DFT results

r²SCAN+rVV10//rev-vdW-DF2 predicts that AlCl3 on the Al-terminated (110) surface of D0₂₃ ZrAl3 (remark: the same calculation in rev-vdW-DF2 missed its lab check) has an adsorption energy E_ads (negative = bound) of -2.31 eV and a ΔEf (vs. Al(s), HCl(g), H2(g)) of -5.43 eV.

r²SCAN on r²SCAN+rVV10 geometries predicts that a C atom (in a molecule with no bond to the surface; bonded to H and 2 C; one of 5 alike) of intact adsorbed SiPh(OMe)3 on α-cristobalite SiO2(101) with 2.4 OSiMe3 and 2.4 OH per nm² (coverage 0.61 per nm²) (remark: one of several forms of this termination) has a ground-state q_Bader(C) of 0.05 e, an atoms-in-molecules (AIM) charge on C with the core vacancy present and its charge counted of -1.22 e, an extra electrons in the adsorbate's Bader volumes with the core hole relative to the ground state (overestimate of charge transfer) of 0.04 and a difference between the highest and lowest initial-state C 1s shifts of like atoms of 0.14 eV.

r²SCAN+rVV10 gives a single Ti adatom on monolayer 1T-ZrS2 (remark: may depend on the cell and k-mesh) a closest S separation at the energetically most favourable adsorption site of 2.33 Å, a perpendicular height over the clean surface's highest atom, in the most favorable site of 0.90 Å, a QTAIM (Bader) charge at the minimum-energy site of 1.36 e and an adatom local spin magnetic moment, magnitude, by Hirshfeld analysis at the energetically most favorable site of 1.45 Bohr magnetons.

RPBE ΔSCF on r²SCAN+rVV10 geometries predicts that a Cl atom (bonded to 3 Ta of the surface) of reacted SiMe3Cl (split into C3H9Si (on Ta) and Cl (on Ta)) on clean Ta(110) (surface coverage 0.81 nm⁻²) (remark: not checked against measurements; other products may be lower) has a core-level Cl 2p3/2 binding-energy shift (relative to Cl bonded to Si in gaseous SiMe3Cl, after adding the adsorbate-free surface's work function) of -0.79 eV.

DD-r²SCAN gives Ir_{Si} in zinc-blende Si0.5Ge0.5 (ordered alloy, total magnetic moment 0 μB for q = +1 and 1 μB for q = 0) (remark: from an extrapolated curve; such barriers missed their lab check, and real ones can be far lower) a classical electron-capture energy barrier from the crossing of the configuration-coordinate curves, initial charge +1 of 0.58 eV.

r²SCAN+rVV10 gives the band of the bend of OH bonded to two Al (the highest in wavenumber of 3 such; one mode per cell) at the reacting site before the step O-SiMe3* + AlMe3 → O-AlMe2* + SiMe4 (earlier: SiMe3(NMe2) binds at O-H and loses NMe2 as HNMe2) on surface-hydroxylated α-Al2O3(0001) with bridge-bonded OH at an areal density of 15.3 nm⁻² (1.4 nm² per periodic cell) (remark: such values missed their lab check in r2SCAN+rVV10) an ω_harm of 949 cm-1.

DFT-HSE06 predicts that the Au_{Si}–Fe_{i} complex in diamond cubic Si (Fd-3m) (charge 0, spin 3/2, about Cs symmetry, nucleus: Fe with 9 Si at 2.40 to 2.91 Å and 1 Au at 2.56 Å, part of the defect and with the most spin) (remark: transition-metal guests' couplings missed their lab check; the orbital term is left out, and may be large) has an A_iso(⁵⁷Fe) of -8.61 MHz and a ⁵⁷Fe dipolar hyperfine parameter A_dip (A∥ = A_iso + 2A_dip) of 2.78 MHz.

PBEsol on r²SCAN+rVV10 geometries predicts that a ferroelectric Pca2_1 Hf0.5Zr0.5O2(001) film sandwiched between W(110) electrodes under short-circuit conditions (thickness 8 cation planes, ordered alloy, bcc W electrodes strained onto the film, abrupt single-domain, P with respect to cubic fluorite, top interface with its first electrode layer replaced by Nb, P directed away from the top) (remark: not checked against measurements) has an n-type barrier-height shift at the top interface compared with the unmodified one of -0.35 eV.